HSE06 hybrid DFT gives Ta on La's site in rhombohedral LaAlO3 (space group R-3c) a closest tantalum–oxygen distance, charge state +2 of 2.00 Å, an off-center distance of the Ta dopant, charge state +2 of 0.59 Å, a closest tantalum–oxygen distance, charge state +1 of 2.07 Å, an off-center distance of the Ta dopant, charge state +1 of 0.83 Å, a closest tantalum–oxygen distance, charge state 0 of 2.09 Å and an off-center distance of the Ta dopant, charge state 0 of 0.81 Å.